Relaxed structures from a DFT study of these cases, among others:
- the reaction OH(surface) + HF(g) → F(surface) + H2O(g) on hydroxylated α-Al2O3(1-102), with 4.1 terminal OH and 4.1 bridging OH per nm², after replacing 0.8 OH per nm² by F
- the reaction OH(surface) + 1/2 F2(g) → F(surface) + 1/2 O2(g) + 1/2 H2(g) on hydroxylated α-Al2O3(1-102), with 4.1 terminal OH and 4.1 bridging OH per nm², after replacing 0.8 OH per nm² by F
- the reaction OH(surface) + HF(g) → F(surface) + H2O(g) on hydroxylated α-Al2O3(1-102), with 4.1 terminal OH and 4.1 bridging OH per nm², after replacing 2.5 OH per nm² by F
- the reaction OH(surface) + 1/2 F2(g) → F(surface) + 1/2 O2(g) + 1/2 H2(g) on hydroxylated α-Al2O3(1-102), with 4.1 terminal OH and 4.1 bridging OH per nm², after replacing 2.5 OH per nm² by F
- the removal of one surface atom as AlF3(g) on hydroxylated α-Al2O3(1-102), with 4.1 terminal OH and 4.1 bridging OH per nm², after replacing 2.5 OH per nm² by F
- the reaction OH(surface) + HF(g) → F(surface) + H2O(g) on hydroxylated α-Al2O3(1-102), with 4.1 terminal OH and 4.1 bridging OH per nm², after replacing 5.8 OH per nm² by F
- the reaction OH(surface) + 1/2 F2(g) → F(surface) + 1/2 O2(g) + 1/2 H2(g) on hydroxylated α-Al2O3(1-102), with 4.1 terminal OH and 4.1 bridging OH per nm², after replacing 5.8 OH per nm² by F
- the removal of one surface atom as AlF3(g) on hydroxylated α-Al2O3(1-102), with 4.1 terminal OH and 4.1 bridging OH per nm², after replacing 5.8 OH per nm² by F

They can include metastable forms and reference structures, such as a clean host or a free molecule. Learned potentials proposed many of the starting structures, and made any amorphous part.

The surface at one coverage (Al60FH19O99), relaxed in r2SCAN+rVV10 with the first 65 atoms held:
179
Lattice="10.7983 0 0 0.6738 11.2722 0 0 0 33" pbc="T T F"
H 9.309 0.597 2
H 5.128 2.852 2.002
H 0.938 5.106 2
H 7.551 7.364 2.001
H 3.372 9.616 2.002
O 9.184 0.006 2.743
O 5 2.26 2.744
O 0.815 4.515 2.743
O 7.428 6.771 2.744
O 3.245 9.024 2.744
H 6.199 1.309 3.363
H 2.016 3.564 3.362
H 8.631 5.818 3.363
H 4.444 8.073 3.362
H 11.059 10.328 3.363
O 6.59 0.655 4.027
O 2.406 2.909 4.026
O 9.019 5.164 4.027
O 4.834 7.418 4.027
O 0.65 9.673 4.026
O 1.939 0.255 4.116
O 8.552 2.51 4.116
O 4.368 4.764 4.116
O 10.981 7.018 4.116
O 6.796 9.273 4.116
Al 8.48 0.653 4.254
Al 4.296 2.907 4.255
Al 10.91 5.162 4.255
Al 6.725 7.416 4.255
Al 2.541 9.671 4.255
Al 1.013 1.689 4.575
Al 7.627 3.944 4.575
Al 3.443 6.198 4.575
Al 10.056 8.452 4.575
Al 5.872 10.707 4.576
O 10.252 0.896 5.113
O 4.387 1.123 5.067
O 6.068 3.15 5.114
O 0.202 3.378 5.067
O 1.883 5.405 5.114
O 6.816 5.633 5.067
O 8.497 7.659 5.114
O 2.631 7.887 5.067
O 4.312 9.914 5.114
O 9.245 10.141 5.067
Al 2.867 0.288 5.807
Al 9.481 2.543 5.807
Al 5.297 4.797 5.807
Al 1.112 7.052 5.807
Al 7.726 9.306 5.807
Al 6.195 1.466 5.877
Al 2.01 3.721 5.877
Al 8.624 5.976 5.878
Al 4.439 8.23 5.877
Al 11.053 10.484 5.877
O 7.992 1.322 6.22
O 1.82 1.793 6.235
O 3.807 3.576 6.22
O 8.433 4.047 6.235
O 10.421 5.831 6.22
O 4.249 6.301 6.235
O 6.236 8.085 6.22
O 10.862 8.556 6.235
O 2.051 10.34 6.22
O 6.678 10.811 6.236
O 10.098 2.152 7.537
O 5.912 4.412 7.531
O 1.726 6.66 7.542
O 8.338 8.92 7.54
O 4.155 11.17 7.539
O 5.493 1.717 7.555
O 1.305 3.978 7.561
O 7.919 6.233 7.557
O 3.736 8.485 7.558
O 10.351 10.739 7.558
Al 8.59 0.92 7.899
Al 1.105 2.053 7.927
Al 4.406 3.177 7.896
Al 7.72 4.314 7.929
Al 11.008 5.44 7.908
Al 3.536 6.575 7.93
Al 6.838 7.7 7.905
Al 10.144 8.823 7.932
Al 2.645 9.938 7.9
Al 5.967 11.072 7.931
O 7.1 0.091 8.635
O 1.232 0.347 8.614
O 2.912 2.348 8.629
O 7.847 2.599 8.606
O 9.522 4.598 8.62
O 3.663 4.859 8.607
O 5.344 6.864 8.628
O 10.271 7.11 8.605
O 1.157 9.114 8.629
O 6.09 9.369 8.62
Al 3.044 0.631 9.306
Al 6.361 1.759 9.33
Al 9.643 2.893 9.308
Al 2.161 4.039 9.316
Al 5.474 5.159 9.296
Al 8.775 6.286 9.334
Al 1.285 7.397 9.316
Al 4.607 8.533 9.349
Al 7.893 9.656 9.349
Al 11.211 10.782 9.347
O 4.85 0.537 9.708
O 9.453 0.976 9.686
O 0.66 2.797 9.709
O 5.282 3.226 9.654
O 7.27 5.051 9.703
O 1.076 5.481 9.711
O 3.098 7.304 9.709
O 7.689 7.742 9.691
O 9.708 9.564 9.712
O 3.508 9.988 9.685
O 2.316 0.902 11.003
O 6.949 1.389 11.014
O 8.942 3.16 11.008
O 2.811 3.62 10.98
O 4.764 5.406 11
O 9.363 5.864 10.99
O 0.597 7.696 10.975
O 5.195 8.146 11.034
O 1.014 10.419 11.035
O 7.205 9.92 11.053
Al 4.64 3.474 11.318
Al 5.491 0.127 11.444
Al 8.728 1.224 11.357
Al 1.231 2.348 11.41
Al 7.897 4.695 11.446
Al 11.132 5.782 11.421
Al 3.712 6.923 11.439
Al 7.024 8.018 11.404
Al 10.287 9.148 11.447
Al 2.805 10.225 11.358
O 4.683 1.819 12.106
O 9.55 10.843 12.15
O 10.546 1.58 12.19
O 6.36 3.83 12.177
O 0.547 4.05 12.162
O 2.235 6.038 12.196
O 7.123 6.316 12.166
O 8.784 8.321 12.177
O 2.912 8.553 12.162
O 4.595 10.597 12.175
Al 3.146 1.014 12.643
Al 9.744 3.276 12.657
Al 2.374 4.251 12.654
Al 5.566 5.529 12.668
Al 1.309 7.732 12.703
Al 8.022 10.034 12.883
Al 11.306 11.043 12.94
Al 6.435 2.049 12.992
Al 9.005 6.562 13.017
Al 4.677 8.795 12.973
O 6.346 0.223 13.116
O 2.213 2.467 13.101
O 8.822 4.695 13.121
O 10.8 6.55 13.106
O 4.625 6.944 13.125
O 11.24 9.214 13.114
O 8.336 2.061 13.226
O 4.137 4.319 13.237
O 6.537 8.8 13.23
O 2.4 11.097 13.245
H 8.692 1.417 13.888
H 4.521 3.637 13.88
H 6.841 8.157 13.909
H 2.749 10.426 13.877
O 9.916 0.276 14.532
O 5.713 2.707 14.493
F 4.019 9.368 14.464
O 8.34 7.202 14.571
O 8.668 9.768 14.621
H 8.774 8.787 14.791
H 9.505 10.28 14.785
H 5.595 2.121 15.241
H 10.493 0.526 15.255
H 8.33 6.605 15.32

The surface at one coverage (Al60FH19O99), relaxed in r2SCAN+rVV10 with the first 65 atoms held:
179
Lattice="10.7983 0 0 0.6738 11.2722 0 0 0 33" pbc="T T F"
H 9.309 0.597 2
H 5.128 2.852 2.002
H 0.938 5.106 2
H 7.551 7.364 2.001
H 3.372 9.616 2.002
O 9.184 0.006 2.743
O 5 2.26 2.744
O 0.815 4.515 2.743
O 7.428 6.771 2.744
O 3.245 9.024 2.744
H 6.199 1.309 3.363
H 2.016 3.564 3.362
H 8.631 5.818 3.363
H 4.444 8.073 3.362
H 11.059 10.328 3.363
O 6.59 0.655 4.027
O 2.406 2.909 4.026
O 9.019 5.164 4.027
O 4.834 7.418 4.027
O 0.65 9.673 4.026
O 1.939 0.255 4.116
O 8.552 2.51 4.116
O 4.368 4.764 4.116
O 10.981 7.018 4.116
O 6.796 9.273 4.116
Al 8.48 0.653 4.254
Al 4.296 2.907 4.255
Al 10.91 5.162 4.255
Al 6.725 7.416 4.255
Al 2.541 9.671 4.255
Al 1.013 1.689 4.575
Al 7.627 3.944 4.575
Al 3.443 6.198 4.575
Al 10.056 8.452 4.575
Al 5.872 10.707 4.576
O 10.252 0.896 5.113
O 4.387 1.123 5.067
O 6.068 3.15 5.114
O 0.202 3.378 5.067
O 1.883 5.405 5.114
O 6.816 5.633 5.067
O 8.497 7.659 5.114
O 2.631 7.887 5.067
O 4.312 9.914 5.114
O 9.245 10.141 5.067
Al 2.867 0.288 5.807
Al 9.481 2.543 5.807
Al 5.297 4.797 5.807
Al 1.112 7.052 5.807
Al 7.726 9.306 5.807
Al 6.195 1.466 5.877
Al 2.01 3.721 5.877
Al 8.624 5.976 5.878
Al 4.439 8.23 5.877
Al 11.053 10.484 5.877
O 7.992 1.322 6.22
O 1.82 1.793 6.235
O 3.807 3.576 6.22
O 8.433 4.047 6.235
O 10.421 5.831 6.22
O 4.249 6.301 6.235
O 6.236 8.085 6.22
O 10.862 8.556 6.235
O 2.051 10.34 6.22
O 6.678 10.811 6.236
O 10.095 2.152 7.538
O 5.914 4.409 7.536
O 1.723 6.665 7.535
O 8.343 8.913 7.544
O 4.155 11.172 7.537
O 5.492 1.722 7.556
O 1.307 3.973 7.557
O 7.921 6.234 7.562
O 3.734 8.486 7.556
O 10.351 10.737 7.559
Al 8.587 0.919 7.9
Al 1.106 2.057 7.929
Al 4.404 3.177 7.899
Al 7.721 4.311 7.926
Al 11.023 5.439 7.902
Al 3.527 6.57 7.93
Al 6.827 7.696 7.908
Al 10.154 8.825 7.935
Al 2.647 9.944 7.901
Al 5.965 11.072 7.932
O 7.099 0.093 8.625
O 1.229 0.349 8.613
O 2.912 2.347 8.632
O 7.845 2.604 8.611
O 9.526 4.604 8.627
O 3.661 4.855 8.608
O 5.339 6.856 8.622
O 10.28 7.115 8.62
O 1.161 9.114 8.635
O 6.089 9.362 8.608
Al 3.037 0.632 9.315
Al 6.353 1.767 9.336
Al 9.653 2.888 9.305
Al 2.174 4.02 9.334
Al 5.46 5.151 9.305
Al 8.779 6.292 9.323
Al 1.284 7.414 9.335
Al 4.595 8.534 9.335
Al 7.91 9.65 9.32
Al 11.213 10.786 9.352
O 4.846 0.543 9.704
O 9.447 0.972 9.688
O 0.659 2.8 9.71
O 5.267 3.231 9.679
O 7.275 5.051 9.708
O 1.096 5.481 9.674
O 3.087 7.305 9.705
O 7.691 7.736 9.716
O 9.72 9.552 9.718
O 3.509 9.994 9.684
O 2.315 0.905 11.007
O 6.948 1.391 11.019
O 8.937 3.157 11.001
O 2.763 3.628 11.022
O 4.759 5.414 11.001
O 9.429 5.874 10.985
O 5.177 8.133 11.001
O 7.213 9.954 10.978
O 1.014 10.402 11.032
O 0.605 7.657 11.061
Al 5.469 0.15 11.435
Al 8.732 1.208 11.367
Al 1.27 2.399 11.435
Al 4.563 3.488 11.354
Al 7.847 4.594 11.405
Al 0.475 5.758 11.358
Al 3.689 6.936 11.449
Al 6.95 8.044 11.425
Al 2.811 10.227 11.372
Al 10.355 9.164 11.467
O 4.689 1.813 12.12
O 10.545 1.578 12.177
O 6.365 3.823 12.173
O 0.508 4.066 12.157
O 2.184 6.045 12.18
O 7.151 6.307 12.158
O 8.841 8.296 12.209
O 2.947 8.576 12.154
O 4.604 10.614 12.184
O 9.521 10.811 12.153
Al 8.962 6.505 12.644
Al 3.139 1.012 12.65
Al 9.741 3.263 12.658
Al 5.559 5.521 12.66
Al 7.926 9.997 12.708
Al 1.43 7.793 12.883
Al 6.45 2.042 12.992
Al 2.301 4.282 12.963
Al 4.815 8.803 12.977
Al 11.284 11.075 12.999
O 6.379 0.211 13.13
O 2.206 2.437 13.126
O 8.814 4.721 13.097
O 4.632 6.938 13.112
O 6.601 8.823 13.11
O 11.229 9.242 13.142
O 8.345 2.066 13.22
O 4.179 4.289 13.207
O 10.709 6.561 13.249
O 2.397 11.081 13.234
H 8.735 1.415 13.888
H 4.571 3.635 13.873
H 10.992 5.879 13.897
H 2.719 10.429 13.887
O 9.942 0.481 14.514
O 5.748 2.701 14.5
F 4.068 9.264 14.492
O 1.703 4.919 14.551
O 2.091 7.471 14.619
H 2.146 6.48 14.774
H 2.963 7.896 14.759
H 5.635 2.118 15.25
H 1.668 4.303 15.285
H 10.49 11.174 15.265

The surface at one coverage (Al60F3H17O97), relaxed in r2SCAN+rVV10 with the first 65 atoms held:
177
Lattice="10.7983 0 0 0.6738 11.2722 0 0 0 33" pbc="T T F"
H 9.309 0.597 2
H 5.128 2.852 2.002
H 0.938 5.106 2
H 7.551 7.364 2.001
H 3.372 9.616 2.002
O 9.184 0.006 2.743
O 5 2.26 2.744
O 0.815 4.515 2.743
O 7.428 6.771 2.744
O 3.245 9.024 2.744
H 6.199 1.309 3.363
H 2.016 3.564 3.362
H 8.631 5.818 3.363
H 4.444 8.073 3.362
H 11.059 10.328 3.363
O 6.59 0.655 4.027
O 2.406 2.909 4.026
O 9.019 5.164 4.027
O 4.834 7.418 4.027
O 0.65 9.673 4.026
O 1.939 0.255 4.116
O 8.552 2.51 4.116
O 4.368 4.764 4.116
O 10.981 7.018 4.116
O 6.796 9.273 4.116
Al 8.48 0.653 4.254
Al 4.296 2.907 4.255
Al 10.91 5.162 4.255
Al 6.725 7.416 4.255
Al 2.541 9.671 4.255
Al 1.013 1.689 4.575
Al 7.627 3.944 4.575
Al 3.443 6.198 4.575
Al 10.056 8.452 4.575
Al 5.872 10.707 4.576
O 10.252 0.896 5.113
O 4.387 1.123 5.067
O 6.068 3.15 5.114
O 0.202 3.378 5.067
O 1.883 5.405 5.114
O 6.816 5.633 5.067
O 8.497 7.659 5.114
O 2.631 7.887 5.067
O 4.312 9.914 5.114
O 9.245 10.141 5.067
Al 2.867 0.288 5.807
Al 9.481 2.543 5.807
Al 5.297 4.797 5.807
Al 1.112 7.052 5.807
Al 7.726 9.306 5.807
Al 6.195 1.466 5.877
Al 2.01 3.721 5.877
Al 8.624 5.976 5.878
Al 4.439 8.23 5.877
Al 11.053 10.484 5.877
O 7.992 1.322 6.22
O 1.82 1.793 6.235
O 3.807 3.576 6.22
O 8.433 4.047 6.235
O 10.421 5.831 6.22
O 4.249 6.301 6.235
O 6.236 8.085 6.22
O 10.862 8.556 6.235
O 2.051 10.34 6.22
O 6.678 10.811 6.236
O 10.096 2.155 7.537
O 5.91 4.407 7.538
O 1.729 6.663 7.536
O 8.336 8.919 7.534
O 4.158 11.168 7.544
O 5.492 1.72 7.559
O 1.308 3.975 7.556
O 7.92 6.228 7.557
O 3.736 8.489 7.562
O 10.347 10.741 7.555
Al 8.587 0.927 7.902
Al 1.107 2.055 7.932
Al 4.402 3.174 7.9
Al 7.719 4.311 7.928
Al 11.018 5.43 7.898
Al 3.536 6.566 7.926
Al 6.837 7.693 7.902
Al 10.14 8.825 7.929
Al 2.643 9.95 7.909
Al 5.969 11.08 7.934
O 7.1 0.096 8.634
O 1.23 0.345 8.606
O 2.915 2.348 8.627
O 7.841 2.604 8.609
O 9.525 4.602 8.631
O 3.661 4.858 8.612
O 5.34 6.859 8.628
O 10.275 7.109 8.605
O 1.154 9.11 8.62
O 6.095 9.369 8.618
Al 3.051 0.631 9.321
Al 9.65 2.887 9.314
Al 2.17 4.02 9.337
Al 5.467 5.143 9.306
Al 8.787 6.276 9.331
Al 1.276 7.406 9.301
Al 4.594 8.548 9.323
Al 7.897 9.669 9.333
Al 11.208 10.789 9.332
Al 6.356 1.768 9.35
O 4.862 0.535 9.72
O 9.447 0.977 9.682
O 0.663 2.8 9.705
O 5.262 3.227 9.687
O 7.271 5.056 9.71
O 1.082 5.483 9.676
O 3.09 7.305 9.707
O 7.708 7.735 9.67
O 9.701 9.559 9.701
O 3.505 9.991 9.714
O 2.357 0.933 10.979
O 6.954 1.388 11.028
O 8.929 3.162 11.001
O 2.766 3.65 11.024
O 4.751 5.41 11.006
O 9.376 5.888 11.017
O 0.572 7.663 10.998
O 5.245 8.13 10.983
O 0.992 10.385 10.994
O 7.218 9.91 11.056
Al 0.375 5.742 11.345
Al 8.752 1.213 11.373
Al 1.28 2.395 11.435
Al 4.554 3.458 11.365
Al 7.882 4.651 11.433
Al 3.662 6.85 11.403
Al 7.09 8.018 11.354
Al 10.304 9.191 11.444
Al 2.76 10.303 11.425
Al 5.499 0.143 11.466
O 0.502 4.075 12.132
O 10.54 1.601 12.173
O 4.664 1.798 12.167
O 6.353 3.839 12.177
O 2.177 6.082 12.171
O 7.121 6.33 12.164
O 8.799 8.305 12.171
O 2.967 8.564 12.152
O 4.652 10.553 12.209
O 9.568 10.833 12.156
Al 4.773 8.763 12.642
Al 3.068 0.976 12.716
Al 9.745 3.266 12.653
Al 5.559 5.522 12.662
Al 1.379 7.777 12.651
Al 8.049 10.044 12.886
Al 6.435 2.043 12.998
Al 2.254 4.287 12.975
Al 8.9 6.535 12.957
Al 11.413 11.054 12.986
O 6.374 0.217 13.124
O 2.19 2.462 13.119
O 8.815 4.697 13.107
O 4.626 6.978 13.094
O 11.246 9.185 13.101
O 2.406 11.08 13.113
O 8.333 2.068 13.234
O 4.148 4.331 13.237
O 10.781 6.553 13.216
O 6.522 8.818 13.246
H 8.688 1.428 13.9
H 4.489 3.683 13.898
H 11.124 5.902 13.872
H 6.777 8.156 13.913
O 9.918 0.26 14.54
F 5.784 2.641 14.473
F 1.596 4.867 14.457
F 8.352 7.123 14.494
O 8.72 9.779 14.617
H 8.934 8.844 14.793
H 9.534 10.368 14.765
H 10.467 0.508 15.286

The surface at one coverage (Al60F7H13O93), relaxed in r2SCAN+rVV10 with the first 65 atoms held:
173
Lattice="10.7983 0 0 0.6738 11.2722 0 0 0 33" pbc="T T F"
H 9.309 0.597 2
H 5.128 2.852 2.002
H 0.938 5.106 2
H 7.551 7.364 2.001
H 3.372 9.616 2.002
O 9.184 0.006 2.743
O 5 2.26 2.744
O 0.815 4.515 2.743
O 7.428 6.771 2.744
O 3.245 9.024 2.744
H 6.199 1.309 3.363
H 2.016 3.564 3.362
H 8.631 5.818 3.363
H 4.444 8.073 3.362
H 11.059 10.328 3.363
O 6.59 0.655 4.027
O 2.406 2.909 4.026
O 9.019 5.164 4.027
O 4.834 7.418 4.027
O 0.65 9.673 4.026
O 1.939 0.255 4.116
O 8.552 2.51 4.116
O 4.368 4.764 4.116
O 10.981 7.018 4.116
O 6.796 9.273 4.116
Al 8.48 0.653 4.254
Al 4.296 2.907 4.255
Al 10.91 5.162 4.255
Al 6.725 7.416 4.255
Al 2.541 9.671 4.255
Al 1.013 1.689 4.575
Al 7.627 3.944 4.575
Al 3.443 6.198 4.575
Al 10.056 8.452 4.575
Al 5.872 10.707 4.576
O 10.252 0.896 5.113
O 4.387 1.123 5.067
O 6.068 3.15 5.114
O 0.202 3.378 5.067
O 1.883 5.405 5.114
O 6.816 5.633 5.067
O 8.497 7.659 5.114
O 2.631 7.887 5.067
O 4.312 9.914 5.114
O 9.245 10.141 5.067
Al 2.867 0.288 5.807
Al 9.481 2.543 5.807
Al 5.297 4.797 5.807
Al 1.112 7.052 5.807
Al 7.726 9.306 5.807
Al 6.195 1.466 5.877
Al 2.01 3.721 5.877
Al 8.624 5.976 5.878
Al 4.439 8.23 5.877
Al 11.053 10.484 5.877
O 7.992 1.322 6.22
O 1.82 1.793 6.235
O 3.807 3.576 6.22
O 8.433 4.047 6.235
O 10.421 5.831 6.22
O 4.249 6.301 6.235
O 6.236 8.085 6.22
O 10.862 8.556 6.235
O 2.051 10.34 6.22
O 6.678 10.811 6.236
O 10.099 2.154 7.537
O 5.911 4.406 7.535
O 1.725 6.667 7.541
O 8.337 8.918 7.536
O 4.154 11.168 7.541
O 5.49 1.717 7.559
O 1.311 3.981 7.559
O 7.918 6.231 7.555
O 3.735 8.484 7.557
O 10.352 10.74 7.555
Al 8.587 0.922 7.901
Al 1.111 2.062 7.935
Al 4.402 3.176 7.902
Al 7.717 4.305 7.926
Al 11.02 5.439 7.906
Al 3.533 6.57 7.93
Al 6.831 7.693 7.902
Al 10.144 8.828 7.923
Al 2.649 9.943 7.899
Al 5.964 11.076 7.932
O 7.097 0.093 8.631
O 1.233 0.347 8.623
O 2.914 2.342 8.625
O 7.845 2.598 8.613
O 9.524 4.601 8.618
O 3.661 4.859 8.609
O 5.34 6.856 8.625
O 10.274 7.119 8.606
O 1.157 9.125 8.636
O 6.087 9.365 8.611
Al 3.047 0.636 9.318
Al 6.348 1.765 9.347
Al 9.66 2.893 9.306
Al 2.171 4.035 9.342
Al 5.463 5.145 9.307
Al 8.778 6.281 9.309
Al 1.283 7.407 9.322
Al 4.601 8.525 9.341
Al 7.882 9.66 9.328
Al 11.222 10.789 9.347
O 4.853 0.526 9.718
O 9.457 0.968 9.679
O 0.667 2.804 9.704
O 5.265 3.227 9.68
O 7.272 5.052 9.702
O 1.081 5.494 9.7
O 3.093 7.311 9.714
O 7.691 7.734 9.682
O 9.701 9.569 9.688
O 3.507 9.98 9.685
O 2.327 0.883 11.007
O 6.957 1.379 11.02
O 8.941 3.155 11
O 2.776 3.615 11.003
O 4.771 5.416 11.002
O 9.4 5.866 10.962
O 0.602 7.743 10.995
O 5.181 8.148 11.02
O 7.21 9.905 11.033
O 1.005 10.38 11.088
Al 8.734 1.233 11.346
Al 1.308 2.42 11.432
Al 4.563 3.49 11.365
Al 7.862 4.617 11.411
Al 0.422 5.732 11.42
Al 3.715 6.911 11.443
Al 6.988 8.046 11.368
Al 10.257 9.159 11.377
Al 2.833 10.216 11.357
Al 5.503 0.098 11.458
O 10.553 1.604 12.13
O 4.708 1.804 12.125
O 9.573 10.823 12.12
O 6.371 3.832 12.16
O 0.533 4.045 12.174
O 2.208 6.063 12.17
O 7.15 6.354 12.185
O 8.781 8.303 12.158
O 2.887 8.577 12.224
O 4.562 10.591 12.217
Al 3.177 1.011 12.656
Al 9.756 3.282 12.675
Al 5.577 5.526 12.672
Al 9.031 6.505 12.685
Al 1.349 7.663 12.715
Al 11.302 11.168 12.882
Al 6.443 2.023 12.983
Al 8.081 10.031 12.966
O 6.366 0.186 13.112
O 2.218 2.402 13.105
Al 2.271 4.279 13.067
O 8.798 4.715 13.069
O 10.745 6.601 13.086
O 4.633 6.945 13.102
Al 4.635 8.783 13.074
F 6.513 8.816 13.145
O 8.347 2.054 13.222
O 4.178 4.288 13.196
O 11.222 9.216 13.242
F 2.325 11.095 13.156
H 8.677 1.433 13.912
H 4.518 3.669 13.886
H 10.533 9.116 13.938
F 10.094 0.406 14.409
F 5.798 2.627 14.446
F 8.807 9.593 14.433
F 1.826 4.764 14.595
F 4.245 9.318 14.598

The surface at one coverage (Al60F7H13O93), relaxed in r2SCAN+rVV10 with the first 65 atoms held:
173
Lattice="10.7983 0 0 0.6738 11.2722 0 0 0 33" pbc="T T F"
H 9.309 0.597 2
H 5.128 2.852 2.002
H 0.938 5.106 2
H 7.551 7.364 2.001
H 3.372 9.616 2.002
O 9.184 0.006 2.743
O 5 2.26 2.744
O 0.815 4.515 2.743
O 7.428 6.771 2.744
O 3.245 9.024 2.744
H 6.199 1.309 3.363
H 2.016 3.564 3.362
H 8.631 5.818 3.363
H 4.444 8.073 3.362
H 11.059 10.328 3.363
O 6.59 0.655 4.027
O 2.406 2.909 4.026
O 9.019 5.164 4.027
O 4.834 7.418 4.027
O 0.65 9.673 4.026
O 1.939 0.255 4.116
O 8.552 2.51 4.116
O 4.368 4.764 4.116
O 10.981 7.018 4.116
O 6.796 9.273 4.116
Al 8.48 0.653 4.254
Al 4.296 2.907 4.255
Al 10.91 5.162 4.255
Al 6.725 7.416 4.255
Al 2.541 9.671 4.255
Al 1.013 1.689 4.575
Al 7.627 3.944 4.575
Al 3.443 6.198 4.575
Al 10.056 8.452 4.575
Al 5.872 10.707 4.576
O 10.252 0.896 5.113
O 4.387 1.123 5.067
O 6.068 3.15 5.114
O 0.202 3.378 5.067
O 1.883 5.405 5.114
O 6.816 5.633 5.067
O 8.497 7.659 5.114
O 2.631 7.887 5.067
O 4.312 9.914 5.114
O 9.245 10.141 5.067
Al 2.867 0.288 5.807
Al 9.481 2.543 5.807
Al 5.297 4.797 5.807
Al 1.112 7.052 5.807
Al 7.726 9.306 5.807
Al 6.195 1.466 5.877
Al 2.01 3.721 5.877
Al 8.624 5.976 5.878
Al 4.439 8.23 5.877
Al 11.053 10.484 5.877
O 7.992 1.322 6.22
O 1.82 1.793 6.235
O 3.807 3.576 6.22
O 8.433 4.047 6.235
O 10.421 5.831 6.22
O 4.249 6.301 6.235
O 6.236 8.085 6.22
O 10.862 8.556 6.235
O 2.051 10.34 6.22
O 6.678 10.811 6.236
O 10.105 2.157 7.544
O 5.907 4.416 7.538
O 1.728 6.657 7.535
O 8.334 8.911 7.539
O 4.15 11.177 7.54
O 5.488 1.728 7.554
O 1.311 3.965 7.57
O 7.92 6.235 7.559
O 3.736 8.486 7.555
O 10.345 10.733 7.551
Al 8.587 0.928 7.898
Al 1.11 2.073 7.935
Al 4.418 3.194 7.914
Al 7.709 4.309 7.931
Al 11.017 5.41 7.9
Al 3.546 6.551 7.927
Al 6.833 7.691 7.903
Al 10.132 8.812 7.921
Al 2.654 9.954 7.893
Al 5.958 11.096 7.934
O 7.093 0.086 8.593
O 1.23 0.352 8.605
O 7.849 2.592 8.581
O 9.531 4.604 8.635
O 3.673 4.86 8.639
O 5.341 6.865 8.648
O 10.267 7.104 8.627
O 1.154 9.114 8.617
O 6.081 9.373 8.611
O 2.912 2.362 8.655
Al 3.029 0.659 9.333
Al 6.384 1.766 9.342
Al 9.641 2.894 9.329
Al 8.746 6.263 9.347
Al 1.285 7.398 9.266
Al 4.6 8.542 9.315
Al 7.877 9.674 9.316
Al 11.208 10.789 9.297
Al 2.21 3.997 9.412
Al 5.481 5.152 9.377
O 4.836 0.568 9.707
O 9.468 0.949 9.672
O 5.303 3.238 9.695
O 7.298 5.045 9.704
O 1.104 5.476 9.683
O 3.079 7.317 9.684
O 7.677 7.749 9.7
O 9.697 9.559 9.701
O 3.51 9.987 9.676
O 0.657 2.814 9.778
O 2.218 0.877 11.004
O 6.996 1.287 10.974
O 8.932 3.09 10.98
O 9.364 5.85 11.046
O 0.594 7.651 10.981
O 7.172 9.967 10.992
O 1.005 10.328 10.994
O 2.892 3.704 11.064
O 4.8 5.505 11.081
O 5.134 8.152 11.051
Al 8.76 1.302 11.346
Al 0.369 5.763 11.301
Al 2.847 10.226 11.341
Al 4.756 3.41 11.442
Al 3.694 6.929 11.364
Al 6.923 8.025 11.377
Al 10.311 9.108 11.371
Al 5.511 0.325 11.466
Al 7.961 4.49 11.453
Al 0.99 2.373 11.566
O 6.406 3.914 12.126
O 7.167 6.382 12.133
O 8.834 8.357 12.124
O 4.621 1.779 12.157
O 0.533 4.155 12.189
O 2.26 6.118 12.217
O 2.955 8.556 12.173
O 4.6 10.647 12.167
O 10.436 1.394 12.251
O 9.501 10.83 12.256
Al 3.082 1.057 12.595
Al 7.954 9.923 12.642
Al 1.368 7.725 12.686
Al 11.343 10.958 12.699
Al 2.385 4.257 12.763
Al 5.722 5.459 12.752
Al 8.893 6.672 12.786
Al 4.82 8.975 12.934
O 2.111 2.442 13.084
O 10.743 6.497 13.131
O 6.596 8.803 13.126
O 11.231 9.18 13.107
F 6.391 0.064 13.173
F 4.671 6.947 13.173
O 2.344 11.053 13.237
O 4.166 4.348 13.279
O 8.827 4.753 13.3
Al 10.644 4.8 13.775
H 2.687 10.397 13.88
H 4.404 3.788 14.027
F 1.534 4.672 14.371
F 6.358 5.309 14.427
F 4.087 9.32 14.441
O 8.387 6.915 14.592
H 7.625 7.514 14.627
Al 8.106 5.143 14.949
F 9.97 4.87 15.388
F 7.679 4.295 16.301
